{"formula": "TiPtAu2", "sg": "P4/mmm", "xc": "HSE06", "calculated E_g [eV]": 0.00}
{"formula": "Ta2CO", "sg": "P3m1", "xc": "HSE03", "wavenumber of the lowest-lying optical phonon at the Brillouin zone centre (negative if imaginary) [cm⁻¹]": 108.5}
{"formula": "delta′-NbN", "sg": "P6_3/mmc", "xc": "r²SCAN", "lattice parameter along the a axis [Å]": 2.969, "lattice parameter c [Å]": 5.582, "crystallographic density D_x [g cm⁻³]": 8.332, "average nearest-neighbor distance [Å]": 2.210, "expt.": "a = 2.968, c = 5.535 Å (δ (NbN II), hexagonal, X-ray powder diffraction); NbN (hexagonal): density = 8.4 g/cm³"}
{"formula": "Pt2CdAl", "sg": "P4/mmm", "xc": "GGA-PBEsol", "bulk modulus B_0 [GPa]": 177}
{"formula": "Al5N2SbP2", "sg": "Cm", "xc": "MACE-MPA-0 (machine-learned potential)", "VRH shear modulus G [GPa]": 39.64, "polycrystalline Young's modulus (Hill) [GPa]": 105.0, "largest normal-mode wavenumber at the simulation cell's Brillouin-zone center [cm⁻¹]": 598.3, "Poisson's ratio ν_H in the Hill approximation": 0.324, "polycrystalline longitudinal sound velocity [km s⁻¹]": 6.693, "polycrystalline transverse sound velocity [km s⁻¹]": 3.415}
{"formula": "Ba4RhAsBrCl", "sg": "P2/m", "case": "ε_[010] = -1%, uniaxial", "xc": "PBEsol0", "calculated lowest direct band-gap energy E_dir [eV]": 2.057}
{"formula": "Ir5Ni", "sg": "P4/mmm", "case": "+2% biaxial strain in the (110) plane, other dimensions held", "xc": "vdW-DF", "N(E) within ~0.2 eV of E_F [states/eV per atom]": 1.300, "strain energy per atom [meV per atom]": 21.39, "average of the two in-plane principal stresses (tension taken as positive) [GPa]": 11.22}
{"formula": "tetragonal BaO2", "sg": "I4/mmm", "case": "-0.75% uniaxial strain along [110]", "xc": "HSE06", "lattice parameter along the a axis [Å]": 3.794, "crystallographic density D_x [g cm⁻³]": 5.687, "average nearest-neighbor distance [Å]": 1.879, "shortest O–X distance (X in the first shell) [Å]": 1.469, "maximum first-shell bond length around oxygen [Å]": 1.469, "mean transverse normal strain [%]": 0.205, "expt.": "unstrained BaO2 (C11, I4/mmm): a = 3.806, c = 6.841 Å; unstrained BaO2 (tetragonal, I4/mmm): density = 5.43 g/cm³"}
{"formula": "IrRhAl2", "sg": "Cmme", "xc": "GGA-PBEsol", "bulk modulus B_0 [GPa]": 211}
{"formula": "In5Ga2Sb5As2", "sg": "R3m", "case": "at p = 3 GPa", "xc": "GGA-PBEsol", "remark": "without LO-TO splitting", "maximum zone-center phonon frequency (no LO-TO splitting) [cm⁻¹]": 225}
{"formula": "Al2ZrO5", "sg": "Cmcm", "xc": "sX-LDA", "calculated lowest direct band-gap energy E_dir [eV]": 6.476}
{"formula": "ordered KMgP0.5Sb0.5", "sg": "P4mm", "xc": "HSE06", "calculated E_g [eV]": 1.90}
{"formula": "ordered ZrS0.5SeTe0.5", "sg": "Cm", "case": "ε_[010] = -1.5%, uniaxial", "xc": "HSE06+D3(BJ)", "mean atomic volume [Å3/atom]": 24.4}
{"formula": "Rh2GaGe", "sg": "Fm-3m", "case": "on the lattice of Co2GaGe", "xc": "HSE06", "remark": "without LO-TO splitting", "maximum zone-center phonon frequency (no LO-TO splitting) [cm⁻¹]": 256}
{"formula": "CdPbGeO4", "sg": "Pmc2_1", "xc": "r²SCAN", "N(E) within ~0.4 eV of E_F [states/eV per atom]": 0.096}
{"formula": "NbIrCo4", "sg": "F-43m", "xc": "LDA (VWN)", "magnetic moment [μB/atom]": 0.89}
{"formula": "Sc2CuAl", "sg": "Amm2", "xc": "r2SCAN+SOC", "calculated E_g [eV]": 0.00}
{"formula": "ThNF", "sg": "R-3m", "case": "biaxially strained by +1.5% in the (0001) plane", "xc": "r²SCAN", "strain energy per atom [meV per atom]": 5.927, "average of the two in-plane principal stresses (tension taken as positive) [GPa]": 3.921}
{"formula": "LiBaScSb2", "sg": "I-4m2", "xc": "MACE-MPA-0 (machine-learned potential)", "bulk modulus B_0 [GPa]": 27}
{"formula": "Pt2NiGa", "sg": "P4/mmm", "case": "+2.25% shear strain between [001] and [100]", "xc": "PBEsol+DMFT", "calculated E_g [eV]": 0.00}
{"formula": "Mg6SO3Se2", "sg": "P1", "case": "biaxially strained by +2% in the (100) plane", "xc": "GGA-PBEsol", "wavenumber of the lowest-lying optical phonon at the Brillouin zone centre (negative if imaginary) [cm⁻¹]": 67.31, "direction-averaged optical dielectric constant": 4.549, "mean long-wavelength refractive index": 2.133}
{"formula": "Sr2AgSn3", "sg": "Cm", "xc": "MACE-MPA-0 (machine-learned potential)", "bulk modulus B_0 [GPa]": 33}
{"formula": "ordered MgAl0.5Ga0.5AsO", "sg": "Pc", "xc": "optPBE-vdW", "calculated E_g [eV]": 0.95}
{"formula": "ordered Ba0.25Sr0.75C2", "sg": "C2", "xc": "r²SCAN", "static k value": 8.9}